Calculated properties

| Crystal | System | Method | Remark | Shortest distance from the molecule's H to the surface's O [Å] | Height of the precursor's Hf above the undisturbed layer's top heavy atom [Å] | Net Bader charge of the adsorbed molecule [e] |
|---|---|---|---|---|---|---|
| a-SiO2 with a surface OH coverage of 4.1 per nm² | trichloro(cyclopentadienyl)hafnium adsorbed on a full inhibitor layer of bis(dimethylamino)dimethylsilane (bound by SiMe2(NMe2)2 + H* → SiC4H12N* + C2H7N; 2.1 per nm²), less one molecule per cell,, slab cell with a surface area of 1.45 nm² | r²SCAN+rVV10 | one patch of a glass that a learned potential made; the reference layer relaxed to a lower form; the slab has a lower form | 2.30 | 0.2 | 0.01 |